DFT results

MoWY2O6 in P2_1/c, no. 14 by r²SCAN+U => shear modulus 67 GPa, Young's modulus 180 GPa